Simulation summary

Q: What does DFT (r2SCAN) give for Ga3Al2N4P [R3m, No. 160] (-1% biaxial strain in the (10-10) plane)?
A: The near-Fermi-level density of states (DOS, window half-width ≈ 0.2 eV) is 0.059 states/eV per atom, the ΔE vs. the undeformed cell is 2.540 meV/atom and the average in-plane stress (σ_xx + σ_yy)/2 (tensile > 0) is -3.386 GPa.

Task: estimate the DFT (PBEsol) result for ScCuGe [P-62m].
Answer: near-Fermi-level density of states (DOS, window half-width ≈ 0.2 eV) 0.172 states/eV per atom

Task: estimate the hybrid DFT (HSE06) result for MoPt2 [I4/mmm, No. 139].
Answer: near-Fermi-level density of states (DOS, window half-width ≈ 0.2 eV) 0.313 states/eV per atom and mean carrier speed at the Fermi energy 3.501 10⁵ m/s

Task: estimate the DFT (r2SCAN) result for Heusler LiRh2Si.
Answer: near-Fermi-level density of states (DOS, window half-width ≈ 0.2 eV) 0.228 states/eV per atom and mean carrier speed at the Fermi energy 9.434 10⁵ m/s